First-principles data

Compound  System  Theory  Remark  Isotropic ¹¹⁹Sn hyperfine coupling a [MHz]  Axial ¹¹⁹Sn hyperfine coupling b (A∥ = a + 2b) [MHz]
zinc oxide ZnO  Cu–Sn complex (Cu$_{Zn}$–Sn$_{Zn}$), charge +2, spin 1/2, about C1 symmetry, nucleus: Sn with 4 O at 1.95 to 1.96 Å, part of the defect, 3.49 Å from the atom with the most spin  PBEsol on HSE06 geometries  rough, as it's sensitive to the k-mesh; the isotropic part lacks core polarization  49.8  -0.64
rutile SnO$_2$  Zn replacing Sn, charge -1, spin 1/2, about Cs symmetry, nucleus: Sn with 6 O at 1.99 to 2.16 Å, 2.16 Å from the atom with the most spin  HSE06  the isotropic part lacks core polarization  115  6.22
gallium nitride GaN  Sn–vacancy complex (Sn$_{Ga}$–v$_{Ga}$), charge +1, spin 3/2, about Cs symmetry, nucleus: Sn with 4 N at 1.99 to 2.08 Å, part of the defect, 4.67 Å from the atom with the most spin  r2SCAN on HSE06 geometries  the ground state is unsure; the isotropic part lacks core polarization  27.1  0.78